Simulation summary

At the HSE06 with spin–orbit coupling level, the CdS/CdS₁₋ₓSeₓ (x = 0.1875) heterojunction, pseudomorphic on InP(001) shows a CBO (CdS₀.₈₁₂₅Se₀.₁₈₇₅ relative to CdS) of -0.024 eV, a VBO (CdS relative to CdS₀.₈₁₂₅Se₀.₁₈₇₅) of -0.163 eV, a calculated energy gap of CdS of 2.092 eV and a calculated energy gap of CdS₀.₈₁₂₅Se₀.₁₈₇₅ of 1.905 eV.

According to r2SCAN+rVV10, MgTiO₃ (10−14) (ilmenite type) covered by Pt (001) has an interlayer distance at the interface of 1.71 Å.